Calculations on the etch step (*Si)SiBr3 → *SiBr + SiBr2(g) (SiBr2 leaving) on Si(111) with one H on each top Si atom (1.15 nm² surface cell) with transition-state theory on ωB97M-V//r2SCAN+rVV10 (remark: r2SCAN+rVV10 missed its lab check on barriers) yield a log10 of the rate constant of crossing the barrier in s⁻¹ (25 °C) of -16.3, a log10 of the rate constant of crossing the barrier in s⁻¹ (250 °C) of -3.7 and a log10 of the rate constant of crossing the barrier in s⁻¹ (600 °C) of 3.0.
With transition-state theory on r2SCAN+rVV10, we obtain for the reaction Cl* + H* → HCl(g) (recombinative desorption) at the two atoms of one dimer (Ge-Cl and Ge-H) on otherwise bare Si$_{0.5}$Ge$_{0.5}$(001)-2×1 surface, biaxially strained by −2.0% to match the in-plane lattice of Si (2.36 nm² surface cell) (remark: this method missed its lab check on barriers; one random arrangement of the alloy; the products lie above the transition state; the reference surface relaxed to a lower form) a log10 of the rate constant of crossing the barrier in s⁻¹ (400 °C) of 0.8, a log10 of the rate constant of crossing the barrier in s⁻¹ (600 °C) of 3.6, a log10 of the rate constant of crossing the barrier in s⁻¹ (800 °C) of 5.4 and a log10 of the rate constant of crossing the barrier in s⁻¹ (1000 °C) of 6.7.
With transition-state theory on ωB97M-V//r2SCAN+rVV10, we obtain for the reaction O-SiH(NMe2)2* → O-SiH(NMeCH2)* + HNMe2 (hydrogen transfer between ligands; following O-H* + SiH(NMe2)3 → O-SiH(NMe2)2* + HNMe2; the grafted Si is bonded to one O of the surface) on silanol-terminated SiO$_2$(101) in the α-cristobalite structure, α$_{OH}$ = 4.9 OH/nm² (single silanols only) (1.63 nm² surface cell) (remark: not checked against measurements; a lower path may exist) a log10 of the rate constant of crossing the barrier in s⁻¹ (100 °C) of -22.5, a log10 of the rate constant of crossing the barrier in s⁻¹ (200 °C) of -15.1, a log10 of the rate constant of crossing the barrier in s⁻¹ (300 °C) of -10.3 and a log10 of the rate constant of crossing the barrier in s⁻¹ (400 °C) of -6.9.